Calculated properties

According to a search for hops corrected in HSE06 (with a learned potential, which alone relaxed some or all structures), GdPaO4 in P4/mmm, No. 123 (ion: H, by: interstitial, directions: 3) has a migration barrier for interstitial H in all three directions, by HSE06 of 0.48 eV.

According to a search for hops corrected in HSE06 (with a learned potential, which alone relaxed some or all structures), sulfur(VI) oxide in P212121, No. 19 (ion: H, by: interstitial, directions: 3) has a migration barrier for interstitial H in all three directions, by HSE06 of 0.20 eV.

According to HSE06 (on a learned potential's structures, which DFT didn't relax again where its forces were small, with any size correction from that potential's own relaxations, and in HSE06's lattice), orthorhombic sodium metatantalate in Pnma, No. 62 (ion: H, by: interstitial, directions: 3) has a migration barrier for interstitial H in all three directions, by HSE06 of 0.70 eV.

At the HSE06 (on a learned potential's structures, which DFT didn't relax again where its forces were small, with any size correction from that potential's own relaxations, and in HSE06's lattice) level, KTaO3 in Pm-3m (ion: H, by: interstitial, directions: 3) shows a migration barrier for interstitial H in all three directions, by HSE06 of 0.55 eV.

According to HSE06 (on a learned potential's structures, which DFT didn't relax again where its forces were small, with any size correction from that potential's own relaxations, and in HSE06's lattice), Ce2Ho3Pa3O16 in Im-3m, No. 229 (ion: H, by: interstitial, directions: 3) has a migration barrier for interstitial H in all three directions, by HSE06 of 0.16 eV.

According to HSE06 (on a learned potential's structures, which DFT didn't relax again where its forces were small, with any size correction from that potential's own relaxations, and in HSE06's lattice), orthorhombic lanthanum lutetium oxide has a migration barrier for interstitial H in all three directions, by HSE06 of 0.53 eV.

At the HSE06 (on a learned potential's structures, which DFT didn't relax again where its forces were small, with any size correction from that potential's own relaxations, and in HSE06's lattice) level, Ca2HoTaO6 in P21/c, No. 14 shows a migration barrier for interstitial H in all three directions, by HSE06 of 0.66 eV.

At the a search for hops corrected in HSE06 (with a learned potential, which alone relaxed some or all structures) level, yttrium vanadate in I41/amd, No. 141 (ion: H, by: interstitial, directions: 3) shows a migration barrier for interstitial H in all three directions, by HSE06 of 0.62 eV.